Calculated properties

TASK predicts that an O vacancy near the interface of SiO2 on the polar faces of 4H-SiC (model 3) (0.6 Å into the amorphous SiO2 from interface 2, the C face, (000-1), of 4H-SiC against SiO2, at a site bonded to 1 C + 1 Si) (remark: one site in one model; one charge is only metastable; not converged with the cell's size; the same calculation in HSE06 missed its lab check) has an E_t − E_v (+1/0), 4H-SiC of -1.75 eV.